First-principles data

Q: What does TM give for rhombohedral Ni3C (remark: doubtful: the average over energy may be far from the value at the Fermi level itself, and can even change the other way)?
A: The D(E) averaged from about 0.4 eV below to about 0.4 eV above E_F is 0.626 states/eV per atom.

Task: estimate the PBEsol result for Nb2Fe (I4/mmm, no. 139).
Answer: E_f -0.01 eV/atom

Q: What does RPA@r2SCAN give for FeB-type TiSi (Pnma)?
A: The E_f is -0.69 eV/atom.
Experiment gives TiSi (Pnma) a formation enthalpy of -39.2 kcal/mol, or -0.85 eV/atom (orthorhombic).

Q: What does MACE-MPA-0 (machine-learned potential) give for TaCoPtAl (Pmma, no. 51)?
A: The volume per atom is 14.4 Å3/atom.

Task: estimate the SevenNet-l3i5 (machine-learned potential) result for SrRhO (P4_2/mmc, no. 131) (remark: doubtful: it relaxed to a cell whose proportions differ from the given one's by over 8%).
Answer: volume per atom 18.7 Å3/atom

Task: estimate the SevenNet-l3i5 (machine-learned potential) result for Sc2Hf4AsP (Amm2, no. 38) ((1+1) SL).
Answer: volume per atom 20.2 Å3/atom

Q: What does WC give for Hf2ZnN (R-3m, no. 166)?
A: The D(E) averaged from about 0.4 eV below to about 0.4 eV above E_F is 0.416 states/eV per atom.

Q: What does HSE06 give for LiPdCu6 (P4/mmm) (1 + 1 superlattice)?
A: The E_f is -0.10 eV/atom.

Task: estimate the EV93 result for CuAgC4N6 (Amm2, no. 38) ((2+2) SL).
Answer: mean electronic dielectric constant ε_∞ 3.505 and mean long-wavelength refractive index 1.872

Task: estimate the PBEsol result for RuCo (Pmma, no. 51).
Answer: net spin moment 0.28 μB/atom

Q: What does r²SCAN give for SnGeS4 (P222_1, no. 17) ((2+2) SL)?
A: The CBM effective mass is 0.47 m0.

Q: What does PBEsol give for BaCaO4 (Cmme, no. 67) ((2+2) SL)?
A: The E_f is -1.89 eV/atom.